{"formula": "monoclinic PaMg2N3", "sg": "C2/m, no. 12", "xc": "r2SCAN with independent particles and HSE06's gap, where absorption reaches 1 per μm", "remark": "by direct transitions alone, 0.54 eV above the indirect gap", "absorption onset (α = 1 μm⁻¹) [eV]": 3.69}
{"formula": "triclinic VNbCaO6", "sg": "P1, no. 1", "xc": "DFT-HSE06", "computed E_g^dir [eV]": 4.19}
{"formula": "beta-SeO2", "sg": "Pmc21", "xc": "the Bethe-Salpeter equation (on r2SCAN's bands)", "S_1 exciton binding energy (BSE) [eV]": 1.246, "first bright exciton energy above S_1 [meV]": 0.000, "offset above S_1 of the lowest singlet exciton that is not optically dark [meV]": 0.000, "total oscillator strength per unit volume of the lowest-energy bright exciton [per nm³]": 3.61, "first bright exciton's oscillator strength in its most strongly absorbed polarisation [per nm³]": 10.8, "energy of the lowest singlet exciton relative to the lowest triplet [meV]": 481.5}
{"formula": "cubic RhAsS", "sg": "P2_13, no. 198", "lab value": "RhAsS (phase not stated): band gap 1.2 eV", "xc": "DFT-HSE06", "computed energy band gap [eV]": 1.92}
{"formula": "rhombohedral SnBeK2Sb2", "sg": "R3m, no. 160", "xc": "DFT-r2SCAN", "volume [Å³/atom]": 32.1}
{"formula": "K2Te", "sg": "Fm-3m", "xc": "DFT-HSE06", "computed energy band gap [eV]": 2.93}
{"formula": "PdPb2", "sg": "I4/mcm", "xc": "DFT-r2SCAN", "fraction of incident solar radiation absorbed by a flat surface [%]": 29, "Q_LSP (−ε′/ε″) at 532 nm": 0.54, "reflectivity R(λ = 532 nm) [%]": 65, "T_vis (daylight, 10 nm thick film) [%]": 20}
{"formula": "LiCa3NbN4", "sg": "P-1", "xc": "DFT-r2SCAN", "magnetic moment [μB per atom]": 0.00}